Simulation summary

The etch step (*Ge)2(*GeH)GeH + H2(g) → (*Ge)(*GeH)GeH2 + *GeH (H2 breaking the Ge-Ge back bond) on H-terminated Ge(100)-(2×1) (one H per dimer atom) (1.28 nm² cell) was studied in HSE06-D3(BJ)//r2SCAN+rVV10 with a ωB97M-V cluster correction (remark: r2SCAN+rVV10 missed its lab check on barriers), where its ΔE‡ relative to the adsorbed reactants equals 2.90 eV, its ΔE‡ measured from the separated reactants equals 2.82 eV, its reverse activation energy equals 2.12 eV and its overall forward barrier (maximum energy rise between any two states in reaction order) equals 2.90 eV.
The reaction Hf(NMe2)4 → Hf(NMe2)3* + NMe2* (Hf(NMe2)4 = tetrakis(dimethylamido)hafnium) at a full inhibitor layer of (dimethylamino)trimethylsilane (bound by SiMe3(NMe2) → SiC4H12N* + CH3*; 0.9 per nm²) on pristine amorphous Al2O3 (1.11 nm² cell, gas at 10 Pa) was studied in transition-state theory on HSE06-D3(BJ)//r2SCAN+rVV10 (remark: not checked against measurements; an unconfirmed saddle; one patch of a glass that a learned potential made; with estimated vibrations), where its log10 of the surface reaction rate constant relative to the adsorbed state, k in s⁻¹, T = 250 °C equals -5.6.
Within r2SCAN-D4//PBE0-D3(BJ), the gas-phase reaction MoCl3(OH)2 → MoCl2(OH)2 + Cl is found to have a bond strength as the dissociation enthalpy at T = 298 K of 268.8 kJ mol⁻¹.
Within RPBE, H at the coincidence interface of Ir(111) with O-terminated α-quartz SiO2(0001) (one solute atom per 0.83 nm², matched at 13:4 surface cells, rotated by 13.9°, SiO2 strained by -0.4% and -0.4%) (remark: the same calculation in r2SCAN missed its lab check; an idealized interface, with no sites tried inside the SiO2; the partner has distorted; the fracture surfaces are metastable; the bare oxygen-rich face may have a lower form) is found to have a Rice-Wang ΔW_sep per solute, solute retained on the cleaved Ir surface (< 0 embrittling) of 0.70 eV.
La-doped wurtzite GaN with La on 16.7% of cation sites ((0001) film at -1% biaxial strain, one quasi-random Ga40La8N48 cell, lowest unconstrained path found for polarization reversal in 48 formula units) was studied in r2SCAN+rVV10 (remark: not checked against measurements), where its ferroelectric switching energy barrier equals 78.5 meV per formula unit.
Within r2SCAN+rVV10, Br-adsorbed NiAl(110) (θ = 8.7 Br/nm², initially adsorbate-free surface) (0.92 nm² cell) is found to have a mean QTAIM (Bader) atomic charge in the starting surface, surface Al subsequently bonded to 2 added Br of 1.51 e, a q_Al from Bader analysis, averaged over surface Al with 2 bonded added Br, after modification of 1.97 e, a starting mean length of the surviving Al–Ni back bonds at surface Al to which 2 added Br will be bonded of 2.508 Å and a final mean length of surviving Al–Ni back bonds at surface Al coordinated by 2 added Br of 2.496 Å.
Within r2SCAN-D4//ωB97X-D3(BJ), the gas-phase dissociation GaMe2(SiH3) → GaMe2 + SiH3 (remark: not checked against measurements) is found to have a BDE at 0 K of 2.78 eV.
The reaction RuO3(OH)* + H2 → RuHO3* + H2O on TiN(111), with a full layer of O in the places of the next N, and H on one O in three, carrying the product of O-H* + RuO4 → O* and (RuO4·H)* (0.93 nm² cell) was studied in r2SCAN+rVV10 (remark: not checked against measurements; a higher saddle may lie on the way; the reference surface relaxed to a lower form), where its transition-state energy referenced to the reactants at infinite separation equals 0.01 eV.
rutile TiO2 ((101) film strained 25% of the way to the lattice of WO2, space group P21/c, the ideal rutile cell's axes, single domain at 0 K and fixed strain) was studied in DFT-LDA (remark: the same calculation in r2SCAN+rVV10 missed its lab check; its symmetry isn't settled; undoped rutile TiO2 comes out much too soft), where its isotropic average of the static dielectric tensor equals 510, its out-of-plane static dielectric constant equals 463, its total (electronic + ionic) dielectric constant along a equals 338, its static εr along b equals 416 and its static permittivity εc equals 790.
Within a collision-limit estimate on CCSD(T)//PBE0-D3(BJ), the gas-phase reaction ZrMe(OMe)3 → Zr(OMe)3 + Me (remark: not checked against measurements) is found to have an upper limit of log10 k∞ (k∞ in s⁻¹) at 200 °C of -13.9, an upper limit of log10 k∞ (k∞ in s⁻¹) at 300 °C of -8.2 and an upper limit of log10 k∞ (k∞ in s⁻¹) at 400 °C of -4.2.
Within RPBE, the (0001) facet of Co is found to have a surface d-band centre of Co, referenced to the Fermi energy of -1.36 eV.
Within PBE0-D3(BJ) on r2SCAN+rVV10 geometries, the reaction Ge-O + H2O → Ge-OH + H-O of one molecule with one Ge-O bond in a-GeO2 (at the bond with the lowest transition state found) (remark: barely checked against measurements; a learned potential made the glass; probably about 0.2 eV too low, to judge by coupled cluster on molecules) is found to have a reaction barrier measured from the molecule's most stable state beside the bond of 0.59 eV.
One He atom in a-Ta2O5 (at one cell's lowest site, centred 3.16 Å from the nearest atom of the undisturbed glass, closest contact He to O 3.16 Å) was studied in rev-vdW-DF2 on r2SCAN+rVV10 geometries (remark: not checked against measurements; a learned potential made the glass), where its incorporation energy E_inc (free-gas reference, negative means bound) equals -0.08 eV.
Within ωB97X-D3(BJ), gaseous GaCl(NMe3)⁻ (doublet, anion of: chloro(trimethylamine)gallium) (remark: more diffuse functions might bind the anion more; the ion is at best metastable) is found to have a ZPE of 3.347 eV.
the isolated neutral Li–Al diatomic system (lowest electronic state found, relative to the separate atoms) was studied in scalar-relativistic PBE0 (remark: not checked against measurements), where its E_int at R = 0.6 Å equals 88.57 eV, its E_int at R = 0.7 Å equals 53.98 eV, its E_int at R = 0.8 Å equals 34.31 eV, its E_int at R = 0.9 Å equals 22.84 eV, its E_int at R = 1 Å equals 15.88 eV and its E_int at R = 1.1 Å equals 11.44 eV.
the bond-breaking step that turns adsorbed CH3CH(CH3)NC(CH3)N into adsorbed CH3CH(CH2)NC(CH3)N plus hydrogen adatom on Al/Co-terminated CoAl(110) was studied in harmonic transition-state theory on RPBE//rev-vdW-DF2, where its log₁₀ of the forward rate constant kf (s⁻¹) at 200 °C equals 4.0, its log₁₀ of the forward rate constant kf (s⁻¹) at 300 °C equals 5.4, its log₁₀ of the forward rate constant kf (s⁻¹) at 400 °C equals 6.3 and its log₁₀(k_−1/s⁻¹), reverse step, per site with θ = 1 for each reacting adsorbate, T = 300 °C equals 6.4.
the gas-phase dissociative ionization e⁻ + AlMe2Ph → AlMePh⁺ + CH3 + 2 e⁻ was studied in B2GP-PLYP-D3(BJ)//ωB97X-D3(BJ) (remark: not checked against measurements), where its thermodynamic threshold (T = 0 K) equals 9.51 eV.
tetragonal MoSi2 in I4/mmm, no. 139 (C11b structure, in tension along [100], other stresses relaxed) was studied in r2SCAN meta-GGA, where its lowest normal-mode frequency of a small supercell at tensile strain ε = 10% (centre-of-mass translations omitted, negative for an unstable mode) equals 3.87 THz and its lowest normal-mode frequency of a small supercell at tensile strain ε = 12.5% (centre-of-mass translations omitted, negative for an unstable mode) equals 2.77 THz.
Within transition-state theory on optB88-vdW//r2SCAN+rVV10 (no better than guessing on published processes), the initial uptake of tricarbonyl(trimethylenemethane)ruthenium after the inhibitor 3-hexyne (100 Pa; a layer with a one-molecule gap in each cell wherever it stays) on Ru(0001) (bare) vs. β-Si3N4(0001) (OH: 6.0 nm⁻², NH: 6.0 nm⁻²) (precursor at 10 Pa) (remark: r2SCAN+rVV10 missed its lab check on sticking probabilities; first steps on ideal surfaces, not a film's selectivity; the limits are for a further step that takes 1 s or no time; the slab has a lower form; this approach missed its lab check on selectivity; uptake on Ru(0001) is rough; uptake on hydroxylated Si3N4 may be too low) is found to have a lower bound on log10 of the Ru(0001):hydroxylated Si3N4 uptake-rate ratio at 250 °C of -2.0, a lower bound on log10 of the Ru(0001):hydroxylated Si3N4 uptake-rate ratio at 350 °C of -1.7, an upper bound of log10 of the Ru(0001)-to-hydroxylated-Si3N4 uptake-rate ratio at 250 °C of -0.7 and an upper bound of log10 of the Ru(0001)-to-hydroxylated-Si3N4 uptake-rate ratio at 350 °C of 0.4.
interstitial H in non-crystalline In-Zn oxide of metal ratio In:Zn = 1:2 (156-atom sample no. 6) was studied in r2SCAN + transition-state theory (remark: a learned potential made the glass; not checked against measurements), where its DH/DD at 100 °C equals 2.7, its DH/DD at 200 °C equals 1.8, its DH/DD at 300 °C equals 1.5 and its DH/DD at 400 °C equals 1.4.
the reaction Ti(C2H5)CpCl2* + H* → TiCpCl2* + C2H6* on Al-terminated γ-TiAl(110) was studied in harmonic transition-state theory on RPBE//rev-vdW-DF2 (remark: the barrier may be far too high, as the path may not begin at the reactant's lowest pose), where its common logarithm of the rate constant of the forward reaction in s⁻¹ per site, at 200 °C and unit coverages equals 0.2, its common logarithm of the rate constant of the forward reaction in s⁻¹ per site, at 300 °C and unit coverages equals 2.5 and its common logarithm of the rate constant of the forward reaction in s⁻¹ per site, at 400 °C and unit coverages equals 4.1.
Within optB88-vdW//rev-vdW-DF2, CO2 adsorbed on the Pt(111) surface (remark: the same calculation in rev-vdW-DF2 missed its lab check) is found to have a surface binding energy of the adsorbate, Eb (negative if bound) of -0.23 eV and a formation energy referenced to gas-phase H2O, CH4 and H2 of 1.65 eV.
Within r2SCAN meta-GGA, wurtzite GaN with Gd on 16.7% of the cation sites ((0001) film at -3% biaxial strain, one quasi-random Ga40Gd8N48 cell, lowest unconstrained path found for polarization reversal in 48 formula units) (remark: not checked against measurements) is found to have a ferroelectric switching energy barrier of 93.2 meV per formula unit.
Within ωB97M-V//r2SCAN+rVV10, an inhibitor layer of pyrrole (bound by pyrrole → C4H4N* + H*, opening a bond of the surface) on amorphous Si3N4 with 4.3×10¹⁴ cm⁻² NH2 and 4.3×10¹⁴ cm⁻² NH (1.16 nm² cell) (remark: r2SCAN+rVV10 missed its lab check on layers' densities and losses; one more molecule would fit; one patch of a glass that a learned potential made; sensitive to the site; the slab has a lower form; this layer may not form) is found to have a maximum coverage before sites run out or added molecules gain over 1.4 eV less than the first of 1.7 molecules per nm².